Calculated properties

Si(100)-(2×1), with one H on each dimer atom, surface Si atom (bonded to H and 2 Si, and to Co of the adsorbate; 0.3 Å above the adsorbate-free surface's top heavy atom) beside the adsorbed product of the step Si-H* + CoCp2 → Si-Co(C5H5)* + CpH, coverage 0.85 per nm²
functional: r²SCAN on r²SCAN+rVV10 geometries
remark: the product may have lower forms
Bader charge on Si in the ground state: 0.78 e
final-state partial charge on Si from Bader analysis, including the charge of the core hole: -0.44 e

α-cristobalite SiO2(101) with 4.9 NH2 per nm², surface Si atom (bonded to 3 O and N; 1.9 Å below the surface's top heavy atom; one of 4 alike)
functional: r²SCAN on r²SCAN+rVV10 geometries
remark: one of several forms of this termination; the surface is metastable, as it has a lower form
Bader charge on Si in the ground state: 3.20 e
final-state partial charge on Si from Bader analysis, including the charge of the core hole: 3.41 e

β-Si3N4(0001) with 6.0 Si-H and 6.0 NH per nm², surface Si atom (bonded to H and 3 N; 0.1 Å below the surface's top heavy atom; one of 9 alike)
functional: r²SCAN on r²SCAN+rVV10 geometries
Bader charge on Si in the ground state: 2.99 e
final-state partial charge on Si from Bader analysis, including the charge of the core hole: 2.79 e

bare CoSi2(111), ending in a Si-Co-Si trilayer, surface Si atom (bonded to 4 Co and 2 Si, and to Hf of the adsorbate; 1.5 Å below the adsorbate-free surface's top heavy atom) beside reacted HfCl4 (split into Cl3Hf (on Co and Si) and Cl (on Co and Si)), coverage 0.91 per nm²
functional: r²SCAN on r²SCAN+rVV10 geometries
remark: other products may be lower
Bader charge on Si in the ground state: 0.60 e
final-state partial charge on Si from Bader analysis, including the charge of the core hole: -0.46 e

4H-SiC (space group P63mc), B on C's site next to O on C's site, 4H polytype, charge -1, on the C site with 4 Si at 1.89 Å, atom: Si with 2 C at 1.88 to 1.89 Å and 1 B at 1.99 Å, 2.0 Å from the defect
functional: r2SCAN
ground-state Bader charge of Si: 1.87 e
change in Si Bader charge relative to the perfect crystal: -0.86 e

NiSi(010) (clean surface, Pnma indexing, b = shortest axis), surface Si atom (bonded to 4 Ni and Si, and to Cl of the adsorbate; 0.1 Å above the adsorbate-free surface's top heavy atom) beside reacted MoOCl4 (split into Cl3MoO (on Ni and Si) and Cl (on Si)), 0.89 nm⁻² coverage
functional: r²SCAN on r²SCAN+rVV10 geometries
remark: the thin slab distorts; the surface is metastable, as it has a lower form; other products may be lower
Bader charge on Si in the ground state: 0.93 e
final-state partial charge on Si from Bader analysis, including the charge of the core hole: 0.17 e